{"formula": "Ga₃InBP₅", "sg": "R3m", "case": "(112̄0)-oriented surface, slab thickness = 7.6 Å", "xc": "GGA-PBEsol", "IP [eV]": 5.3}